Q: What does PET-OMAD-S+D3(BJ) (machine-learned potential) give for SrHfSb2Te2 (P4mm) ((100) plane strained biaxially by -2.25%)?
A: The total energy per atom referenced to zero strain is 6.059 meV/atom and the mean in-plane normal stress in the tension-positive convention is -1.623 GPa.